[rev-vdW-DF2] CHCHCHCC adsorbed on the Mo (111) facet (remark: this method missed its lab check): E_f (vs. CH4(g), H2(g)) = 3.68 eV
[rev-vdW-DF2] SiHF2 adsorbed on Si-terminated hexagonal MoSi2(10-11) (remark: this method missed its lab check; the surface itself rearranges; a pose with a barely broken bond is lower; some starts fell apart, so it may be short-lived): ΔE_form with HF, SiH4 and H2 gases as the energy reference = -3.05 eV
[rev-vdW-DF2] CHNH2 adsorbed on Co/Si-terminated CoSi(100) (remark: this method missed its lab check): ΔE_form with CH4, NH3 and H2 gases as the energy reference = 0.71 eV
[optB88-vdW//rev-vdW-DF2] Si2 on the mixed aluminum/cobalt-terminated CoAl (110) surface (remark: the same calculation in rev-vdW-DF2 missed its lab check): E_f (vs. SiH4(g), H2(g)) = -1.08 eV
[optB88-vdW//rev-vdW-DF2] CH2CHC adsorbed on Al/Sc-terminated Al3Sc(111) (remark: the same calculation in rev-vdW-DF2 missed its lab check): E_f (vs. CH4(g), H2(g)) = 3.26 eV
[rev-vdW-DF2] Hf(HI)NI2 adsorbed on Hf/N-terminated HfN(100) (remark: this method missed its lab check): formation energy referenced to solid Hf and gas-phase HI, NH3 and H2 = -6.00 eV
[r2SCAN+rVV10//rev-vdW-DF2] atomic C on CO-precovered Rh(111) (9.9 CO/nm²), 1.01 nm² cell (remark: the same calculation in rev-vdW-DF2 missed its lab check on clean surfaces; the slab's lower magnetic state isn't used): E_f (vs. CH4(g), H2(g)) = 2.14 eV, change in adsorbate binding energy from the clean surface (positive = weakened, negative = strengthened) = 0.74 eV
[HSE06] interstitial O2 in amorphous In-Zn-O (In:Zn = 1:5), at a site beside a void where it rests at charge 0 as a triplet O2 molecule, with O bonded to Zn at 2.35 Å, Zn at 2.46 Å, and O bonded to Zn at 2.43 Å, Fermi level at the conduction band minimum, against O2 gas (remark: a learned potential made the glass; not checked against measurements, and a related check on crystals missed; without dispersion; one site in one model): formation energy in charge state 0 = 2.00 eV, formation energy in charge state -1 = 1.29 eV, formation energy in charge state -2 = 0.69 eV
[rev-vdW-DF2] CH3CH(CH2)CH3 on the mixed aluminum/nickel-terminated NiAl (110) surface (remark: this method missed its lab check): E_f (vs. CH4(g), H2(g)) = 2.56 eV
[r2SCAN] nitrogen-on-oxygen substitutional defect in InGaZnO4 (amorphous), at an O site originally bonded to Ga at 2.02 Å, In at 2.11 Å, In at 2.16 Å, In at 2.29 Å, Fermi level at the conduction band minimum, against ½N2 and ½O2 (remark: a learned potential made the glass; not checked against measurements, and a related check on crystals missed; one site in one model; includes a lasting rearrangement of the glass): formation energy in charge state +1 = 5.72 eV
[r2SCAN+rVV10//rev-vdW-DF2] Co(Me-amd) adsorbed on Co/Si-terminated CoSi2(110), Me-amd: N,N'-dimethylacetamidinate (remark: the same calculation in rev-vdW-DF2 missed its lab check): formation energy referenced to solid Co and gas-phase CH4, NH3 and H2 = 2.49 eV
[DD-PBE0] N_O in amorphous In-Ga-Zn-O (In:Ga:Zn = 1:1:4), at an O site originally bonded to Ga at 1.84 Å, Ga at 1.88 Å, Zn at 2.02 Å, Zn at 2.25 Å, Fermi level at the conduction band minimum, against ½N2 and ½O2 (remark: a learned potential made the glass; not checked against measurements, and a related check on crystals missed; one site in one model): formation energy in charge state +1 = 5.46 eV